Calculated properties

[MACE-MPA-0 (machine-learned potential)] CoOPdSe [R3m, no. 160] (remark: doubtful: it relaxed to a cell whose proportions differ from the given one's by over 8%; without LO-TO splitting): highest phonon wavenumber at q = 0 (without LO–TO splitting) = 449 cm⁻¹
[HSEsol] Al2NP [P3m1, no. 156], (11-20)-oriented surface, 3.5 Å slab: electron affinity = 2.86 eV
[r2SCAN] S2V [P-3m1, no. 164], nanosheet, 3-layer slab: mean density of states in a window of roughly ±0.2 eV centred on EF = 0.670 states/eV per atom
[PBE] hcp Zn, (11-20)-oriented surface, 9.2 Å slab (remark: doubtful): mean density of states in a window of roughly ±0.4 eV centred on EF = 0.384 states/eV per atom
[LDA] CdPb2Hg3S3Se3 [P31m]: volume per atom = 28.9 Å³ per atom
[r2SCAN] AcBa3 [P63/mmc, no. 194], Sr_{Ba}, sublattice concentration 1/18: substitution energy = -0.03 eV
[PET-MAD-S 1.6 (machine-learned potential)] Al2As3In4P2Sb [P1, no. 1]: formation enthalpy = -0.41 eV atom⁻¹
[WC] BeGeAs2 [R3m], (11-20) surface, 5.7 Å film (remark: doubtful): mean density of states in a window of roughly ±0.2 eV centred on EF = 0.264 states/eV per atom
[GLLB-SC] PbFCl-type FIPb: calculated energy band gap = 3.41 eV
[PET-OMat-S (machine-learned potential)] Heusler LiNi2Sn, (110)-oriented surface, 4.2 Å slab: surface energy = 0.91 J/m^2
[HSE06] SSe5Sn2Zr [P3m1, no. 156], In_{Sn} (site 2 of 2), sublattice concentration 1/8: calculated width of the largest electronic gap close to EF = 0.709 eV, calculated occupied-unoccupied gap = 0.000 eV, cell spin magnetic moment = 1 μB, max. atomic spin moment ms = 0.127 μB
[PET-MAD-S 1.6 (machine-learned potential)] ordered Mo0.5W0.5Si2 [P4/nmm, no. 129], (100)-oriented surface, 6.4 Å slab: surface energy = 2.86 J/m^2
[revPBE] Al3AuLa [I4mm, no. 107], Si_{Al} (4-fold site), sublattice concentration 1/15 (remark: doubtful: it includes the strain energy of another functional's geometry): substitution energy = 0.34 eV
[PBEsol] ordered In0.75Al0.25P0.75Sb0.125As0.125 [Cm, no. 8]: volume per atom = 25.2 Å³ per atom
[PBE] IrRu [R-3m, no. 166], (11-20)-oriented surface, 8.0 Å slab (remark: doubtful): mean density of states in a window of roughly ±0.2 eV centred on EF = 1.285 states/eV per atom
[LAK] ordered Cs0.5K1.5PO3F [Pmn21, no. 31]: calculated energy band gap = 4.89 eV